First-principles data

According to r2SCAN+rVV10, Re(0001) bonded to Sr-terminated SrSnO₃(010) (remark: this method failed a lab check: a work of adhesion's change between two substrates) has an interfacial work of separation of 0.960 J m-2, a W_adh (upper limit 2 × metal surface energy) of 0.962 J m-2 and an equilibrium contact angle of 134 deg.